Calculated properties

compound; space group; system; method; remark; result
Mg3NiO4; Pm-3m; uniaxially strained by +3% along [110]; MACE-MPA-0+D3(BJ) (machine-learned potential); -; volume 10 Å³/atom
Sr3Ca5As4; C2; strained +2.25% in shear between [010] and [001]; r²SCAN; -; "energy relative to the unstrained cell 0.610 meV/atom; shear stress 0.459 GPa"
Eu2Au4ZnGaIn2; C222; -; PBEsol+SOC; -; "density of states within about 0.2 eV of the Fermi level 1.197 states/eV per atom; largest spin moment on one atom 6.464 μB; largest orbital moment on one atom, in size 0.472 μB"
InAl5N6; R3; -; r²SCAN; -; elastic Debye temperature 782.2 K
CaBeSe2; Cm; -; r²SCAN; -; volume 23 Å³/atom
Sr3Al2As4; C2/c; -; r2SCAN+D3(BJ); -; volume 26 Å³/atom
YInO2S; P4mm; -; LDA; -; calculated smallest direct gap 2.051 eV
SrGeNb2O8; C2/m; (001) plane strained biaxially by -3%, remaining dimensions unchanged; HSE06+BSE; -; "binding energy of the lowest direct exciton 1.230 eV; energy of the lowest bright exciton 4.832 eV; refractive index at 589 nm with excitons 1.950"
MgZnTe2; P-4m2; (001) plane strained biaxially by -2.25%, remaining dimensions unchanged; r²SCAN; without LO-TO splitting; highest zone-center phonon 319 cm-1
In2Al2PSb3; P3m1; -; PBEsol; -; bulk modulus 51 GPa
SrSnBr6; Fm-3m; -; LDA; without LO-TO splitting; highest zone-center phonon 208 cm-1
InSiS3; P-31m; -; LDA; -; "lowest optical phonon at the zone centre (negative if imaginary) 51.46 cm⁻¹; mean electronic relative permittivity 7.654; long-wavelength refractive index (mean over directions) 2.767"